{"compound": "TiSi", "space_group": "Pnma", "system": "free-standing 0.82 nm diameter [001] nanowire, 18 atoms per repeat, as Ti9Si9", "method": "PBEsol on rescaled r2SCAN geometries", "minimum atomic magnetic moment m_min (negative when opposite to the largest moment) [μB]": -0.08, "summed site magnetic moments Σm_i per 18-atom cell [μB]": 0.33}